{"compound": "N-covered RuAl(110) surface with Al/Ru termination (atomic N adlayer)", "system": "1.01 nm² cell", "method": "RPBE//rev-vdW-DF2", "remark": "not checked against measurements; the surface itself rearranges", "mean formation energy per adsorbate (11.8 per nm², against N2(g)) [eV]": 0.35}
{"compound": "monoclinic ZrO2", "space_group": "P21/c", "system": "Cl on O's site next to a vacancy of O, charge 0, spin 1/2, on the O site with 3 Zr at a mean 2.09 Å and the O site with 3 Zr at a mean 2.09 Å, about C1 symmetry, nucleus: Zr with 7 O at 2.06 to 2.25 Å, 3.36 Å from the atom with the most spin", "method": "r2SCAN on HSE06 geometries", "remark": "hardly checked against measurements for such a metal; the orbital term is left out, and may be large; the isotropic part lacks core polarization; in a test radical the isotropic part was over 25% off the all-electron value", "axial ⁹¹Zr hyperfine coupling b (A∥ = a + 2b) [MHz]": 0.74}